DFT results

HfSiO4 on Si(001), O atom (bonded to 1 Si at 1.64 Å and 2 Hf at 2.09 to 2.31 Å; 1.0 Å into the amorphous HfSiO4 from the interface) in a stack | HSE06 (remark: one small model of the interface) | intrinsic-atomic-orbital (IAO) charge of O (ground state) -0.84 e
nitrogen-containing SiO2 on the (001) surface of silicon, O atom (bonded to 2 Si at 1.61 to 1.64 Å with an angle of 149°; 2.0 Å from the defect's centre; 0.3 Å into the amorphous SiO2 from the interface) at a regular Si-Si bond with added 2 H (charge 0; 1.3 Å into the Si from the interface) in a stack | HSE06 (remark: one small model of the interface) | intrinsic-atomic-orbital (IAO) charge of O (ground state) -0.90 e
SiO2 on Si0.5Ge0.5(001) strained to Si, O atom (bonded to 2 Si at 1.61 to 1.62 Å with an angle of 136°; 5.4 Å into the amorphous SiO2 from the interface) in a stack | HSE06 (remark: one small model of the interface; the alloy is an ordered stand-in) | intrinsic-atomic-orbital (IAO) charge of O (ground state) -0.92 e
nitrogen-containing SiO2 on the ±(0001) surfaces of 4H-SiC, O atom (bonded to 1 H at 0.97 Å and 1 Si at 1.60 Å with an angle of 125°; bonded to the added H; 1.2 Å into the amorphous SiO2 from the interface at the C face (000-1) of 4H-SiC) at interstitial H (charge 0; spin moment 1 μB; 1.0 Å into the amorphous SiO2 from the interface at the C face (000-1) of 4H-SiC) in a stack | HSE06 (remark: one small model of the interface; the H stays a proton, with its electrons on the stack's own atoms) | intrinsic-atomic-orbital (IAO) charge of O (ground state) -0.83 e
(001)-oriented monoclinic HfO2 on amorphous SiO2, O atom (bonded to 3 Hf at 2.02 to 2.18 Å; 2.5 Å from the defect's centre; 3.2 Å into the monoclinic HfO2 from the interface) at an O vacancy (charge 0; 1.8 Å into the monoclinic HfO2 from the interface) in a stack | HSE06 (remark: one small model of the interface) | intrinsic-atomic-orbital (IAO) charge of O (ground state) -0.74 e
nitrided SiO2 on Si0.75Ge0.25(110) strained to Si, O atom (bonded to 2 Si at 1.62 to 1.66 Å with an angle of 135°; 0.2 Å into the amorphous SiO2 from the interface) in a stack | HSE06 (remark: one small model of the interface) | intrinsic-atomic-orbital (IAO) charge of O (ground state) -0.91 e